Simulation summary

Within ωB97M-V/C-PCM//B3LYP-D4 with no outer waters, [WO2(C2H4NO2)(OH)2]⁻ + C2H5NO2 = [WO3(C2H4NO2)(C2H5NO2)]⁻ + H2O (aqueous) (ligand, in any protonation state: glycinate) (remark: not checked against measurements, and ωB97M-V/SMD's mean absolute error on binding constants is 9.3 log units) is found to have a log_10 K (25 °C) of -0.9.
Within DLPNO-CCSD(T)/CBS//B3LYP-D4 plus ωB97M-V/SMD solvation with no outer waters, [Sb(C2H3O2)(OH)2(H2O)](aq) + C2H4O2(aq) = [Sb(C2H3O2)2(OH)(H2O)](aq) + H2O (ligand, in any protonation state: acetate) (remark: not checked against measurements, and ωB97M-V/SMD's mean absolute error on binding constants is 9.3 log units) is found to have a log_10 K (25 °C) of -2.3.
the aqueous equilibrium [Mo(OH)4(H2O)2] + H4SiO4 ⇌ [Mo(H3SiO4)(OH)3(H2O)] + 2 H2O (ligand, in any protonation state: silicate) was studied in r2SCAN-D4/SMD//B3LYP-D4 with 12 explicit outer waters (remark: not checked against measurements, and ωB97M-V/SMD's mean absolute error on binding constants is 2.5 log units), where its log_10 K (25 °C) equals -1.0.
Within ωB97M-V/SMD//B3LYP-D4 with no outer waters, the reaction of [Sn(C3H2O4)(OH)2(H2O)2] with C3H4O4 in water to give [Sn(C3H2O4)2(H2O)2] and 2 H2O (ligand, in any protonation state: malonate) (remark: not checked against measurements, and ωB97M-V/SMD's mean absolute error on binding constants is 9.3 log units) is found to have a log_10 K (25 °C) of 1.0 and a ΔrG° at 25 °C of -5.8 kJ mol⁻¹.
the reaction of [Zr(OH)4(H2O)2] with C5H9NO2 in water to give [Zr(C5H8NO2)(OH)3(H2O)] and 2 H2O (ligand, in any protonation state: L-prolinate) was studied in PBE0-D3(BJ)/SMD//B3LYP-D4 with 12 explicit outer waters (remark: not checked against measurements, and ωB97M-V/SMD's mean absolute error on binding constants is 2.5 log units), where its log_10 K (25 °C) equals 1.1.
the aqueous equilibrium [TaO(OH)4(H2O)]⁻ + C3H6O3 ⇌ [Ta(C3H4O3)(OH)4]⁻ + 2 H2O (ligand, in any protonation state: L-lactate) was studied in r2SCAN-D4/SMD//B3LYP-D4 with 12 explicit outer waters (remark: not checked against measurements, and ωB97M-V/SMD's mean absolute error on binding constants is 2.5 log units), where its log_10 K (25 °C) equals 10.1.
Within ωB97M-V/SMD//B3LYP-D4 with 12 explicit outer waters, the reaction of [WO(OH)3(H2O)2] with C3H4O4 in water to give [WO(C3H2O4)(OH)(H2O)2] and 2 H2O (ligand, in any protonation state: malonate) (remark: not checked against measurements, and ωB97M-V/SMD's mean absolute error on binding constants is 2.5 log units) is found to have a log_10 K (25 °C) of 5.9 and a ΔrG° at 25 °C of -33.4 kJ mol⁻¹.
the aqueous equilibrium [RuO(OH)4] + H3PO4 ⇌ [RuO2(H2PO4)(OH)(H2O)] + H2O (ligand, in any protonation state: phosphate) was studied in ωB97M-V/SMD//B3LYP-D4 with 12 explicit outer waters plus a DLPNO-CCSD(T) correction found without them (remark: not checked against measurements, and ωB97M-V/SMD's mean absolute error on binding constants is 2.5 log units; a structure keeps a stray imaginary mode; a closed shell was kept, though an open one is lower), where its log_10 K (25 °C) equals 5.7.
Within ωB97M-V/SMD//B3LYP-D4 with no outer waters, complex formation in water (C6H6O + [WO4]²⁻ → [WO3(C6H5O)(OH)]²⁻) (ligand, in any protonation state: phenolate) (remark: not checked against measurements, and ωB97M-V/SMD's mean absolute error on binding constants is 9.3 log units) is found to have a log_10 K (25 °C) of -5.8 and a ΔrG° at 25 °C of 32.9 kJ mol⁻¹.
the complexation reaction [Sb(H3SiO4)(OH)2] + H4SiO4 → [Sb(H3SiO4)2(OH)(H2O)] in water (ligand, in any protonation state: silicate) was studied in r2SCAN-D4/SMD//B3LYP-D4 with no outer waters (remark: not checked against measurements, and ωB97M-V/SMD's mean absolute error on binding constants is 9.3 log units), where its log_10 K (25 °C) equals -0.3.
Within ωB97M-V/SMD//B3LYP-D4 with no outer waters, the reaction of [Ru(OH)4(H2O)2] with C5H8O2 in water to give [Ru(C5H7O2)(OH)3(H2O)] and 2 H2O (ligand, in any protonation state: acetylacetonate) (remark: not checked against measurements, and ωB97M-V/SMD's mean absolute error on binding constants is 9.3 log units) is found to have a log_10 K (25 °C) of 8.0 and a ΔrG° at 25 °C of -45.7 kJ mol⁻¹.
Within r2SCAN-D4/SMD//B3LYP-D4 with no outer waters, [MoO(OH)3(H2O)](aq) + C2H5NO2(aq) = [MoO(C2H4NO2)(OH)2(H2O)](aq) + H2O (ligand, in any protonation state: glycinate) (remark: not checked against measurements, and ωB97M-V/SMD's mean absolute error on binding constants is 9.3 log units) is found to have a log_10 K (25 °C) of 2.6.